Within r2SCAN, TaWMo2N4 (space group P-3m1) is found to have a density of states within about 0.4 eV of the Fermi energy of 0.351 states/eV per atom.
Within GFN1-xTB (tight binding), lithium at the niobium position in 1T-niobium disulfide (1 in 9) is found to have a density of states within about 0.4 eV of the Fermi energy of 0.827 states/eV per atom.
A neutral scandium vacancy (site 1 of 2) in Sc6Sb5Se (space group C2/m) (36-atom cell) was studied in r2SCAN, where its density of states within about 0.4 eV of the Fermi energy equals 0.216 states/eV per atom.
Within PBEsol, a neutral selenium vacancy (site 1 of 2) in Y6GeP2Se3 (space group P-1) (36-atom cell) (remark: doubtful: it relaxed to a cell whose proportions differ from the given one's by over 8%) is found to have a density of states within about 0.4 eV of the Fermi energy of 0.317 states/eV per atom.
Within BEEF-vdW, a neutral Sc vacancy in ScTiSnN (space group P-3m1) (32-atom cell) is found to have a density of states within about 0.4 eV of the Fermi energy of 0.570 states/eV per atom.
Within LDA, a neutral Fe vacancy in ScFe2CP (space group Cmcm) (30-atom cell) is found to have a density of states within about 0.4 eV of the Fermi energy of 0.606 states/eV per atom.
A neutral Nb-on-Zn antisite in Nb4ZnC2P (space group P-6m2) (32-atom cell) was studied in r2SCAN, where its density of states within about 0.4 eV of the Fermi energy equals 0.369 states/eV per atom.
Within PBEsol, a neutral phosphorus-on-copper antisite in ScCu4P2 (space group P42/mnm) (28-atom cell) is found to have a density of states within about 0.4 eV of the Fermi energy of 0.257 states/eV per atom.
Niobium at the titanium position in TiCoAl (space group I4mm) (1 in 9) was studied in HISS, where its density of states within about 0.4 eV of the Fermi energy equals 0.515 states/eV per atom.
Within r2SCAN, trivanadium silicide (space group Fm-3m) is found to have a density of states within about 0.4 eV of the Fermi energy of 1.005 states/eV per atom.
Within PBEsol, ruthenium at the nickel position (site 1 of 3) in Pt5Ni3Si8 (space group Pm) (1 in 6) is found to have a density of states within about 0.4 eV of the Fermi energy of 0.241 states/eV per atom.
Within HSE06, Ba6Au3Cu9ZnAs11 (space group C222) is found to have a density of states within about 0.4 eV of the Fermi energy of 0.277 states/eV per atom.
In substituting for Ge in Hf2PdGe2 (space group P4/mbm) (1 in 12) was studied in r2SCAN+D3(BJ), where its density of states within about 0.4 eV of the Fermi energy equals 0.385 states/eV per atom.
Co2Pt3 (space group Fmmm) was studied in HSE06, where its density of states within about 0.4 eV of the Fermi energy equals 0.396 states/eV per atom, its spin polarization P close to the Fermi level equals -35.25 % and its maximum spin magnetic moment on a single atom equals 2.433 μ_B.
Within PBEsol, a neutral antimony-on-platinum antisite (site 1 of 5) in LaPt5Sb (space group P-1) (42-atom cell) is found to have a density of states within about 0.4 eV of the Fermi energy of 0.450 states/eV per atom.
Within AM05, TiGaAl (space group I41/amd) is found to have a density of states within about 0.4 eV of the Fermi energy of 0.453 states/eV per atom.
Within LAK, Hf2Nb2CN2 (space group Imm2) is found to have a density of states within about 0.4 eV of the Fermi energy of 0.371 states/eV per atom.
Within r2SCAN, Ir3Co4 (space group I4/mmm) is found to have a density of states within about 0.4 eV of the Fermi energy of 1.063 states/eV per atom, a spin polarization P close to the Fermi level of -43.85 % and a maximum spin magnetic moment on a single atom of 2.112 μ_B.
Within BEEF-vdW, MoW2Ni3P3 (space group Amm2) is found to have a density of states within about 0.4 eV of the Fermi energy of 0.638 states/eV per atom and a mixing energy relative to WNiP and MoNiP in the P-62m structure of -2.539 meV atom⁻¹.
Within PBEsol, CaMg6Cu6 (space group P6/mmm) is found to have a density of states within about 0.4 eV of the Fermi energy of 0.425 states/eV per atom.
Sr2Pt3NiAl4 (space group P-4m2) was studied in AM05, where its density of states within about 0.4 eV of the Fermi energy equals 0.534 states/eV per atom.
1T-platinum ditelluride was studied in MS-PBEl, where its density of states within about 0.4 eV of the Fermi energy equals 0.379 states/eV per atom.
Within rVV10, ZrMoSeTe3 (space group P3m1) is found to have a density of states within about 0.4 eV of the Fermi energy of 0.416 states/eV per atom.
Within SCAN+rVV10, bismuth at the indium position in B2 RhIn (1 in 16) is found to have a density of states within about 0.4 eV of the Fermi energy of 0.574 states/eV per atom.
Within r2SCAN+D3(BJ)-ATM, Mg2Ir5B2Ge (space group P4/mbm) is found to have a density of states within about 0.4 eV of the Fermi energy of 0.144 states/eV per atom.
Within r2SCAN, nickel at the gold position in Au2Cu3 (space group P4/m) (1 in 12) is found to have a density of states within about 0.4 eV of the Fermi energy of 0.283 states/eV per atom.
La3N2S (space group P-3m1) was studied in LDA, where its density of states within about 0.4 eV of the Fermi energy equals 0.225 states/eV per atom.
Neutral lithium in an interstitial position in ordered Sn0.5Ge0.5 (space group Cm) (36-atom cell) was studied in SG4, where its density of states within about 0.4 eV of the Fermi energy equals 0.163 states/eV per atom.
Zirconium at the iron position (next to 8 Fe) in D03 Fe3Ga (1 in 24) was studied in r2SCAN+rVV10, where its density of states within about 0.4 eV of the Fermi energy equals 0.749 states/eV per atom, its spin polarization P close to the Fermi level equals -55.87 %, its net magnetic moment of the simulation cell (spin only) equals 57.82 μ_B and its maximum spin magnetic moment on a single atom equals 2.835 μ_B.
A neutral sulfur vacancy (next to 1 Mo and 2 W) in W2TiMoS8 (space group Pmm2) (24-atom cell) was studied in r2SCAN-L, where its density of states within about 0.4 eV of the Fermi energy equals 0.335 states/eV per atom.
A neutral silver vacancy (14-fold site) in Mg4Au2Ag3 (space group P-3m1) (36-atom cell) was studied in HSE06, where its density of states within about 0.4 eV of the Fermi energy equals 0.247 states/eV per atom.
Cadmium at the silver position (site 3 of 3) in Ag6Zn6Sn (space group C2/m) (1 in 12) was studied in LDA (remark: doubtful: the cells may differ in a second way, such as a distortion that only some of them made, so their differences needn't come from the stated change), where its density of states within about 0.4 eV of the Fermi energy equals 0.254 states/eV per atom.